Mg8Hf3ZrPb4 (I4/mmm) by r²SCAN -> average volume per atom 21.8 Å³/atom